First-principles data

r2SCAN gives RuIr2NiSi8 (space group P2/m) a density of electronic states g(E) within roughly 0.4 eV on either side of the Fermi level of 0.327 states/eV per atom.

LAK gives GeSiTa<sub>6</sub> (space group Pm-3) a density of electronic states g(E) within roughly 0.4 eV on either side of the Fermi level of 0.841 states/eV per atom.

r²SCAN+D3(BJ) gives In substituting for Sn in SnGe6C (space group P3m1) (1 in 4) (remark: doubtful) a density of electronic states g(E) within roughly 0.4 eV on either side of the Fermi level of 0.084 states/eV per atom.

r2SCAN gives FeCo8Se8 (space group Fm-3m) a density of electronic states g(E) within roughly 0.4 eV on either side of the Fermi level of 0.523 states/eV per atom.

PBE predicts that Al<sub>6</sub>NbTa (space group P4/mmm) has a density of electronic states g(E) within roughly 0.4 eV on either side of the Fermi level of 0.170 states/eV per atom.

LDA gives CHfN<sub>2</sub>Ti<sub>2</sub> (space group I4/mmm) a density of electronic states g(E) within roughly 0.4 eV on either side of the Fermi level of 0.357 states/eV per atom.

PBEsol gives the Rh<sub>Ca</sub><sup>0</sup> defect in CaRh<sub>2</sub> (space group Fd-3m) (supercell size: 24 atoms) a density of electronic states g(E) within roughly 0.4 eV on either side of the Fermi level of 1.122 states/eV per atom.

LDA predicts that orthorhombic B<sub>2</sub>Ru has a density of electronic states g(E) within roughly 0.4 eV on either side of the Fermi level of 0.258 states/eV per atom.

optB88-vdW predicts that Hg<sub>2</sub>MnO<sub>6</sub>Re (space group Fm-3m) (remark: not the ground state) has a density of electronic states g(E) within roughly 0.4 eV on either side of the Fermi level of 0.407 states/eV per atom, a spin polarisation of the electronic states near the Fermi level of 32.44 % and a maximum site-projected spin moment of 3.679 μB.

PBEsol gives the O<sub>i</sub><sup>0</sup> defect in pyrolusite (MnO<sub>2</sub>) (supercell size: 24 atoms) a density of electronic states g(E) within roughly 0.4 eV on either side of the Fermi level of 0.327 states/eV per atom, a total spin magnetic moment of the cell of 0.004 μB and a maximum site-projected spin moment of 2.071 μB.

r2SCAN predicts that the P<sub>B</sub> defect in AlB2-type B<sub>2</sub>V (space group P6/mmm) (sublattice concentration 1/16) has a density of electronic states g(E) within roughly 0.4 eV on either side of the Fermi level of 0.424 states/eV per atom.

PBE predicts that the Vac<sub>Zr</sub><sup>0</sup> defect in A15 AuZr<sub>3</sub> (space group Pm-3n) (supercell size: 32 atoms) (remark: doubtful: the average over energy may be far from the value at the Fermi level itself, and can even change the other way) has a density of electronic states g(E) within roughly 0.4 eV on either side of the Fermi level of 1.031 states/eV per atom.

PBEsol predicts that the Vac<sub>Rh</sub><sup>0</sup> defect in Al<sub>4</sub>NiRhRu<sub>2</sub> (space group Pmm2) (supercell size: 32 atoms) has a density of electronic states g(E) within roughly 0.4 eV on either side of the Fermi level of 0.379 states/eV per atom.

r2SCAN predicts that HfN<sub>2</sub>W (space group P-6) has a density of electronic states g(E) within roughly 0.4 eV on either side of the Fermi level of 0.150 states/eV per atom.

PBEsol gives the Cr<sub>Nb</sub> defect (site 2 of 2) in C<sub>4</sub>HfNb<sub>3</sub> (space group R-3m) (sublattice concentration 1/12) a density of electronic states g(E) within roughly 0.4 eV on either side of the Fermi level of 0.346 states/eV per atom, a spin polarisation of the electronic states near the Fermi level of 3.32 %, a total spin magnetic moment of the cell of 1.387 μB and a maximum site-projected spin moment of 1.633 μB.

PBE predicts that a neutral Sb-on-P antisite in InAlPSb (space group R3m) (28-atom cell) has a density of electronic states g(E) within roughly 0.4 eV on either side of the Fermi level of 0.401 states/eV per atom.

LDA gives a neutral Al-on-Ga antisite in Mo6GaAl (space group Pm-3) (32-atom cell) a density of electronic states g(E) within roughly 0.4 eV on either side of the Fermi level of 0.431 states/eV per atom.

PBEsol predicts that the Ge<sub>i</sub><sup>0</sup> defect in GeSi (space group Iba2) (supercell size: 32 atoms) has a density of electronic states g(E) within roughly 0.4 eV on either side of the Fermi level of 0.256 states/eV per atom.

RPBE gives orthorhombic Ba<sub>2</sub>Cu<sub>3</sub>LaO<sub>7</sub> (remark: doubtful) a density of electronic states g(E) within roughly 0.4 eV on either side of the Fermi level of 0.358 states/eV per atom.

PBE predicts that a neutral Ga-on-P antisite in Ga4N2PAs (space group P3m1) (32-atom cell) has a density of electronic states g(E) within roughly 0.4 eV on either side of the Fermi level of 0.121 states/eV per atom.

SCAN predicts that the As<sub>Si</sub> defect (site 3 of 5) in GeSi<sub>7</sub>W<sub>4</sub> (space group Amm2) (sublattice concentration 1/14) has a density of electronic states g(E) within roughly 0.4 eV on either side of the Fermi level of 0.149 states/eV per atom.

PBEsol predicts that the Ge<sub>In</sub> defect in BiIn (space group P4/nmm) (with 12.5% germanium) has a density of electronic states g(E) within roughly 0.4 eV on either side of the Fermi level of 0.365 states/eV per atom.

r2SCAN predicts that the Mo<sub>Nb</sub> defect (next to 6 S) in NbSSe (space group P-6m2) (sublattice concentration 1/8) has a density of electronic states g(E) within roughly 0.4 eV on either side of the Fermi level of 0.611 states/eV per atom.

PBE predicts that Al substituting for Si in orthorhombic PtSi (space group Pnma) (12.5% Al) has a density of electronic states g(E) within roughly 0.4 eV on either side of the Fermi level of 0.218 states/eV per atom.